First-principles data

* D023 ZrAl3 (I4/mmm), neutral C interstitial, 40-atom cell: DFT (r2SCAN) density of electronic states g(E) within roughly 0.4 eV on either side of the Fermi level 0.263 states/eV per atom
* rhombohedral CaLa2SnO6 (R-3), Sb replacing Sn (Sb_Sn), 1 in 4: vdW-DF net spin magnetisation per cell 0.915 μB, highest spin magnetic moment among all atomic sites 0.231 μB
* monoclinic ordered Ge0.75Si0.25O2 (C2), neutral Si-on-Ge antisite defect (Si_Ge) (site 1 of 2), 24-atom cell, from the pure elements: DFT (r2SCAN) (remark: doubtful) energy of formation -3.81 eV
* trigonal Ga5AlN6 (P31m), neutral native Al interstitial (Al_i), 36-atom cell, from the pure elements: DFT-PBE energy of formation 6.76 eV
* Al4N3F3 (C2), (100) surface, 16.4 Å film: HSE06@PBE electron affinity χ 2.81 eV
* orthorhombic TiPtSiGe (Pmn21), (100)-oriented surface, 5.5 Å film: DFT-PBE E_surf 1.50 J m⁻²
* SnPtSe2S2, freestanding sheet: WC computed electronic band gap 1.24 eV
* rutile VO2 (P42/mnm), (001) surface, 7.1 Å film: DFT-PBE E_surf 1.22 J m⁻²
* Ge3Bi2Te6 (Cm), neutral Te vacancy (site 2 of 6), 33-atom cell, from the pure elements: r2SCAN+rVV10 (remark: doubtful: it includes the strain energy of another functional's geometry) energy of formation 2.22 eV
* hexagonal ordered Zr0.5Ti0.5Ge (P-6m2), (11-20)-oriented surface, 5.9 Å film: DFT-PBE WF 4.02 eV
* monoclinic ordered Sc0.25In0.25Al0.5N (Pm): DFT-PBEsol theoretical density 4.510 g/cm^3, mean NN distance 1.944 Å, cell parameter a 5.137 Å, b-axis lattice constant 3.292 Å, c-axis length 5.874 Å, angle β between the conventional lattice vectors a and c 90.20 degrees
* chalcopyrite CdSnP2, (110)-oriented surface, 8.3 Å film: DFT (r2SCAN) valence band maximum below the vacuum level 5.47 eV